DFT results

Formula & Case & Method & Remark & ΔE_diss(0 K) [eV] \\
\hline
gas-phase dissociation GaF3(C2H4)⁻ (rearranged) → GaF2(C2H4)⁻ (as loosely held pieces) + F & - & ωB97M-V//ωB97X-D3(BJ) & not checked against measurements & 4.42 \\
gas-phase dissociation c-C5F8⁺ → C5F7⁺ (SMILES F[C]1C(F)=C(F)C(F)(F)C1(F)F) + F & parent molecule: octafluorocyclopentene & ωB97M-V//ωB97X-D3(BJ) & not checked against measurements & 2.19 \\
gas-phase dissociation Zr(NCO)(OMe)3⁻ → Zr(NCO)(OMe)2 + OCH3⁻ & - & ωB97M-V//ωB97X-D3(BJ) & not checked against measurements & 3.46 \\
unimolecular decomposition SnH2I2⁻ → H⁻ + SnHI2 in vacuum & - & ωB97M-V//ωB97X-D3(BJ) & not checked against measurements & 3.94 \\
gas-phase dissociation GeMe2(CF3)⁺ → GeMe2 + CF3⁺ & - & ωB97M-V//ωB97X-D3(BJ) & not checked against measurements; a structure keeps a stray imaginary mode & 3.83 \\
gas-phase dissociation SeMe(NHMe)⁺ → SeMe + NHMe⁺ (rearranged) & - & ωB97M-V//ωB97X-D3(BJ) & not checked against measurements & 0.60 \\
Zr(NH2)⁺ + NH2 dissociation channel of isolated Zr(NH2)2⁺ & - & ωB97M-V//ωB97X-D3(BJ) & not checked against measurements & 4.33 \\
gas-phase dissociation TaCl5(thf)⁻ → TaCl4(thf) + Cl⁻ & thf: tetrahydrofuran & ωB97M-V//ωB97X-D3(BJ) & not checked against measurements & 2.36 \\